DFT results

r2SCAN run on AgTl4MnF9 (Pmc21) finished: net magnetization = 0.20 μ_B/atom
PBE+D3(BJ) run on Ta2Mo2S7Se (P3m1) finished: electronic density of states near the Fermi level (within about 0.4 eV) = 0.324 states/eV per atom